According to r2SCAN meta-GGA, rhombohedral Al₂BiLaO₆ in R3 (biaxial ε∥ = +1%, (0001) plane) has an a of 5.425 angstrom, a length of lattice vector c of 13.10 angstrom, a mass density of 7.428 g/cc, a mean nearest-neighbour distance of 2.009 angstrom, a min. Al–1NN distance of 1.886 angstrom and a maximum first-shell bond length around aluminum of 1.963 angstrom.
According to HSE06 hybrid DFT, orthorhombic BNaO₂ in Cmc2₁ has an a of 4.090 angstrom, a b-axis lattice constant of 11.56 angstrom, a length of lattice vector c of 4.458 angstrom, a mass density of 2.074 g/cc, a mean nearest-neighbour distance of 1.580 angstrom and a min. Na–1NN distance of 2.280 angstrom. When BNaO2 (hexagonal, R-3c) is measured, the density is 2.464 g/cm³.
According to DFT (PBEsol), tetragonal AgCaLaY in P4mm has an a of 3.616 angstrom, a length of lattice vector c of 8.984 angstrom, a mass density of 5.311 g/cc and a mean nearest-neighbour distance of 3.214 angstrom.
According to r2SCAN meta-GGA, rock salt SbSn in Fm3̄m has an a of 6.134 angstrom, a mass density of 6.920 g/cc, a mean nearest-neighbour distance of 3.067 angstrom and an average distance d_avg from Sn to the 6 nearest atoms of 3.067 angstrom. As measured, it has a = 6.13 Å (NaCl type) and a density of 6.94 g/cm³ (B1).